[r2SCAN+U] Co3O2(BO3) [Pbam, #55]: onset of opposite-spin states below the top of the valence band = 0.23 eV, fully spin-polarised energy range at the bottom of the conduction band = 0.19 eV
[r2SCAN] CaAl3AmO7 [P21, #4]: onset of opposite-spin states below the top of the valence band = 2.02 eV, fully spin-polarised energy range at the bottom of the conduction band = 2.23 eV
[r2SCAN+rVV10] Pb2EuI6 [R-3m, #166]: onset of opposite-spin states below the top of the valence band = 2.27 eV, fully spin-polarised energy range at the bottom of the conduction band = 0.00 eV
[r2SCAN+U+rVV10] CrF5 [C2/c, #15]: onset of opposite-spin states below the top of the valence band = 1.20 eV, fully spin-polarised energy range at the bottom of the conduction band = 0.87 eV
[r2SCAN+U] MnPaTiO6 [C2/c, #15]: onset of opposite-spin states below the top of the valence band = 0.00 eV, fully spin-polarised energy range at the bottom of the conduction band = 1.50 eV
[r2SCAN+U] Na2Cu(OH)4 [Pna21, #33]: onset of opposite-spin states below the top of the valence band = 0.92 eV, fully spin-polarised energy range at the bottom of the conduction band = 0.91 eV
[r2SCAN+U+rVV10] V3SeBr7 [Cm]: onset of opposite-spin states below the top of the valence band = 0.48 eV, fully spin-polarised energy range at the bottom of the conduction band = 1.12 eV
[r2SCAN+rVV10] CsGdNb6Cl18 [R3]: onset of opposite-spin states below the top of the valence band = 0.00 eV, fully spin-polarised energy range at the bottom of the conduction band = 0.00 eV
[r2SCAN] BaSrAmHfO6 [P-1, #2]: onset of opposite-spin states below the top of the valence band = 1.51 eV, fully spin-polarised energy range at the bottom of the conduction band = 1.85 eV
[r2SCAN+rVV10] C13H9CoN5O5 [C2/c]: onset of opposite-spin states below the top of the valence band = 0.18 eV, fully spin-polarised energy range at the bottom of the conduction band = 0.52 eV
[r2SCAN] AmMoO5 [P21/c]: onset of opposite-spin states below the top of the valence band = 0.95 eV, fully spin-polarised energy range at the bottom of the conduction band = 2.02 eV
[r2SCAN+U+rVV10] C2H14CuF8N2O4V2 [P-1, #2]: onset of opposite-spin states below the top of the valence band = 1.47 eV, fully spin-polarised energy range at the bottom of the conduction band = 2.31 eV